Computed values

Within PET-OMat-S (machine-learned potential), V2MoB4 (space group Immm) (remark: without LO-TO splitting) is found to have a highest optical phonon frequency at Γ of 800 cm⁻¹.
Ta4W5Mo (space group P4/mmm) was studied in EAM (force field) (remark: without LO-TO splitting), where its highest optical phonon frequency at Γ equals 200 cm⁻¹.
RuCuGa2 (space group P4/mmm) was studied in SevenNet-l3i5 (machine-learned potential) (remark: doubtful: it relaxed to a cell whose proportions differ from the given one's by over 8%; without LO-TO splitting), where its highest optical phonon frequency at Γ equals 183 cm⁻¹.
Cd2Hg2ZnS5 (space group I-4m2) was studied in GGA-PBEsol (remark: without LO-TO splitting), where its highest optical phonon frequency at Γ equals 291 cm⁻¹.
Sr5CaZn4 (space group P4/mmm) was studied in PET-OMAD-S (machine-learned potential) (remark: without LO-TO splitting), where its highest optical phonon frequency at Γ equals 129 cm⁻¹.
CrCo3 (space group I4/mmm) was studied in MEAM (force field) (remark: without LO-TO splitting), where its highest optical phonon frequency at Γ equals 226 cm⁻¹.
Within GGA-PBEsol, Ag2SiTe3 (space group Cmc21) (remark: without LO-TO splitting) is found to have a highest optical phonon frequency at Γ of 360 cm⁻¹.
Within EAM (force field), Fe4Pd4Ni5 (space group I4/m) (remark: without LO-TO splitting) is found to have a highest optical phonon frequency at Γ of 256 cm⁻¹.
Within GGA-PBEsol, Nb5Bi (space group Cmmm) (remark: without LO-TO splitting) is found to have a highest optical phonon frequency at Γ of 230 cm⁻¹.
IrRhCo2 (space group I-4m2) was studied in PET-OMat-S (machine-learned potential) (remark: without LO-TO splitting), where its highest optical phonon frequency at Γ equals 225 cm⁻¹.
Within GGA-PBEsol, SrPtZn (space group P-62m) (remark: without LO-TO splitting) is found to have a highest optical phonon frequency at Γ of 179 cm⁻¹.
Sb2SSe2 (space group R-3m) was studied in PET-OMat-S+D3(BJ) (machine-learned potential) (remark: without LO-TO splitting), where its highest optical phonon frequency at Γ equals 226 cm⁻¹.